HgBe₄TeSe₃ [R3m, no. 160] / r2SCAN / magnetization M: 0.00 μB per atom
HgIn2Te4 [R3], (11-20) surface / r²SCAN+rVV10 / surface formation energy: 0.36 J m-2
CuGeSbTeSe2 [R3m] / r2SCAN / theoretical Kane energy E_P of the lowest direct interband transition: 1.38 eV
actinium silicide Ac₄Si₃ [I4̄3d, no. 220] / r2SCAN / average volume per atom: 33.1 Å³ per atom